DFT results

Within harmonic transition-state theory on RPBE//rev-vdW-DF2, the reaction CCOH* → CCO* + H* on Ru(10-11) is found to have a log10 k$_{f}$(200 °C) in s⁻¹ of 2.8, a log10 k$_{f}$(300 °C) in s⁻¹ of 4.6, a log10 k$_{f}$(400 °C) in s⁻¹ of 5.9 and a lg(k$_{rev}$/s⁻¹) at 300 °C, site-normalised, unit coverages of -3.4.